Calculated properties

1. monoclinic HfO₂, Co incorporated on the Hf sublattice, under the most favourable growth conditions for the dopant, Δμ_Co = -1.77 eV and Δμ_Hf = -9.21 eV relative to the elemental phases: r2SCAN with HSE06 band edges (remark: the defect may not keep this charge in a larger cell; an unsure finite-size correction; not checked against measurements) E_form at the VBM (q = -4) 18.15 eV